1. Hf3FeIr2 (P4/mmm): PET-OMat-S (machine-learned potential) (remark: without LO-TO splitting) top zone-centre optical mode 176 cm-1
2. Si2PN3 (P2_1): DD-RSH-CAM calculated bandgap energy 3.3 eV
3. NbSe2Cl2, ultrathin sheet, in-plane uniaxial ε = +2%, ⊥ shortest lattice translation: LDA CBM depth below vacuum 4.4 eV
4. TaCo (Pm-3m), biaxial ε∥ = -2%, (001) plane: PET-OMat-S (machine-learned potential) (remark: not the ground state) energy relative to the unstrained structure 5.410 meV atom⁻¹, mean in-plane stress σ∥ (positive = tensile) -3.315 GPa